Simulation summary

We ran DFT-r2SCAN on a Si_{N} center (site 1 of 3) in Ga3AlN3P [Pm, #6] (1 in 12) and found that its total magnetic moment per cell is 1 μ_B and its highest spin magnetic moment among all atomic sites is 0.214 μ_B.
We ran r²SCAN+D3(BJ) on a Bi_{Se} center (site 3 of 5) in Hf2Sn2S3Se5 [P3m1, #156] (1 in 15) (remark: doubtful: the moment doesn't fit the electron count, so bands are partly filled on this k-mesh) and found that its total magnetic moment per cell is 0.750 μ_B and its highest spin magnetic moment among all atomic sites is 0.253 μ_B.
When a Sn_{Fe} center in FeAsO4 [Pmn21, #31] (1 in 4) is calculated with DFT-r2SCAN (remark: not the ground state), the total magnetic moment per cell is 14 μ_B and the highest spin magnetic moment among all atomic sites is 4.031 μ_B.
We ran DFT-r2SCAN on a Vac_{O}⁰ center (site 2 of 3) in clinopyroxene CoGeO3 (40-atom cell) and found that its total magnetic moment per cell is 24 μ_B and its highest spin magnetic moment among all atomic sites is 2.651 μ_B.
We ran MS1 on Rh substituting for Ga in InGaZnO4 [R3m] (1 in 4) and found that its total magnetic moment per cell is 2.001 μ_B and its highest spin magnetic moment among all atomic sites is 1.443 μ_B.
We ran SCAN+rVV10 on a B_{i}⁰ center in HfCrFeAl [F-43m, #216] (32-atom cell) (remark: doubtful) and found that its total magnetic moment per cell is 25 μ_B and its highest spin magnetic moment among all atomic sites is 3.459 μ_B.
When a H_{i}⁰ center in ZrTiGe2O8 [Cm, #8] (36-atom cell) is calculated with MS1, the total magnetic moment per cell is 1 μ_B and the highest spin magnetic moment among all atomic sites is 0.805 μ_B.
When a Vac_{Ac}⁰ center in AcOCl [P4/nmm, #129] (24-atom cell) is calculated with DFT-PBEsol, the total magnetic moment per cell is 3 μ_B and the highest spin magnetic moment among all atomic sites is 0.394 μ_B.
We ran DFT-HSE06 on an O_{N} center (1-fold site) in LiN3 [R-3m, #166] (1 in 24) and found that its total magnetic moment per cell is 1 μ_B.
When a neutral P vacancy in MgMnVP2O8F2 [P-1] (30-atom cell) is calculated with r²SCAN+rVV10, the total magnetic moment per cell is 7 μ_B.
When a Vac_{Al}⁰ center (site 4 of 5) in Ga2Al5PAs6 [Cm, #8] (28-atom cell) is calculated with DFT-HSE06 (remark: doubtful), the total magnetic moment per cell is 0.500 μ_B and the highest spin magnetic moment among all atomic sites is 0.101 μ_B.
When a Fe_{Li} center (site 1 of 2) in Föppl-structure LiO (1 in 36) is calculated with DFT-r2SCAN, the total magnetic moment per cell is 3 μ_B and the highest spin magnetic moment among all atomic sites is 3.384 μ_B.